Task: estimate the PBEsol result for chalcostibite CuSbS2 (+1% [001] uniaxial strain, lateral dimensions fixed).
Answer: computed band gap 0.66 eV
In experiments on CuSbS2 (Pnma), the optical gap is 1.5 eV (surface oxidised to antimony oxide, optical measurements).

Task: estimate the PBEsol result for Ra4Ba2As3I3 in P-1, no. 2.
Answer: E_f -1.47 eV per atom